Task: estimate the r2SCAN+SOC result for the (010) surface of orthorhombic Au3AgSn2 (#63) (7.6 Å film) (remark: doubtful: it includes the strain energy of another functional's geometry).
Answer: surface formation energy 0.73 J m⁻²

Q: What does HSE06 hybrid DFT give for the (010) surface of InGaAl3Sb5 (Cm) (6.6 Å film)?
A: The surface formation energy is 0.59 J m⁻².

Task: estimate the GGA-PBEsol result for the (10-10) surface of Ga5AlN3As3 (P31m) (16.0 Å film).
Answer: surface formation energy -0.19 J m⁻²

Q: What does PET-OMat-S (machine-learned potential) give for the (10-10) surface of rhombohedral TiNb2Mo4Al (#166) (6.5 Å film)?
A: The surface formation energy is 2.36 J m⁻².

Task: estimate the GGA-PBEsol result for the (110) surface of YScPt2 (Fm-3m) (4.8 Å film).
Answer: surface formation energy 1.09 J m⁻²

Task: estimate the HSE06 hybrid DFT result for the (110) surface of tetragonal Sc4Ni5Zn (#123) (6.6 Å film) (remark: doubtful: it includes the strain energy of another functional's geometry).
Answer: surface formation energy 1.37 J m⁻²

Q: What does SOGGA give for the (001) surface of monoclinic CsAlSe2 (#15) (11.1 Å film) (remark: doubtful: it includes the strain energy of another functional's geometry)?
A: The surface formation energy is 0.45 J m⁻².

Task: estimate the HSE06 hybrid DFT result for the (010) surface of monoclinic CuP4 (#14) (4.8 Å film) (remark: doubtful: it includes the strain energy of another functional's geometry).
Answer: surface formation energy 0.78 J m⁻²

Q: What does r2SCAN+D3(BJ)-ATM give for the (101) surface of tetragonal LaAuO (#129) (14.1 Å film)?
A: The surface formation energy is 0.84 J m⁻².

Q: What does GGA-PBEsol give for the (10-10) surface of KCoCl3 (P63/mmc) (11.8 Å film)?
A: The surface formation energy is 0.10 J m⁻².

Q: What does r2SCAN meta-GGA give for the (0001) surface of rhombohedral MnCo3 (#166) (3.9 Å film) (remark: doubtful: it includes the strain energy of another functional's geometry)?
A: The surface formation energy is 1.67 J m⁻².

Task: estimate the PET-OMAD-S (machine-learned potential) result for the (11-20) surface of hexagonal Ti4AuZnC2 (#187) (6.1 Å film).
Answer: surface formation energy 2.25 J m⁻²